Computed values

- Y2Cu4GaAl3 [C222], Zn substituting for Al (4-fold site), 1 in 9: r2SCAN substitution energy 0.5 eV
- Ti6NO [P-31c]: LDA (remark: doubtful: it includes the strain energy of another functional's geometry) formation energy -1.5 eV per atom
- Mg2AgInSe4(010) slab [#8], thickness t = 10.6 Å: r2SCAN surface energy 0.4 J/m²
- Pb5Cd2Se2Te5 [#8], point defect Sb_Te (site 4 of 5), 1 of 15 replaced: PBEsol (remark: doubtful) net spin moment of the cell 0.246 μB, largest spin moment on one atom 0.038 μB
- MgIn4Ga4 [I4/mmm], (001) surface, 7.1 Å film: PBEsol mean distance to the nearest neighbour 2.907 Å, distance between the film's outermost nuclei 4.993 Å, shortest distance between two atoms 2.725 Å
- Ba4GaTaO8 [#65], point defect As_O (next to 1 Ga and 1 Ta), 1 of 24 replaced: r2SCAN+D3(BJ) net spin moment of the cell 1 μB, largest spin moment on one atom 0.356 μB
- YAuSi [#187], point defect Si_Au^{0}, 36-atom supercell, elemental reference states: r2SCAN+SOC formation energy 0.6 eV
- HfZrTi4N6 [Cm]: MS2 density of states within about 0.4 eV of the Fermi level 0.392 states/eV per atom
- Hf3ZrO8 [C2/m], V substituting for Hf (site 1 of 2), 1 in 12: r2SCAN+D3(BJ) net spin moment of the cell 1 μB, largest spin moment on one atom 0.880 μB
- ordered Mg0.5Cd0.5O(001) slab [#59], thickness t = 12.8 Å: HSE06 electron affinity 3.8 eV
- Te2As2S [#166]: vdW-DF-cx hole mass (harmonic mean over directions) 0.295 m_e
- NbWRuCo5 [#25], point defect V_Nb^{0}, 32-atom supercell, elemental reference states: rev-vdW-DF2 (remark: doubtful: it includes the strain energy of another functional's geometry) formation energy 3.8 eV
- TiSe2 [P-3c1], sheet, 2 layers: HSE06+D3(BJ) (remark: doubtful) electron affinity 5.3 eV
- Ti2Ag [#139], point defect Hf_Ag, 1 of 9 replaced: r2SCAN substitution energy 1.0 eV
- WIrRh2 [#38]: HSE06 density of states within about 0.4 eV of the Fermi level 0.518 states/eV per atom
- Hf2NiGeSi, slab cut parallel to the (010) plane, ~8 Å thick, indexed on the ordered crystal's axes: r2SCAN density of states within about 0.2 eV of the Fermi level 0.702 states/eV per atom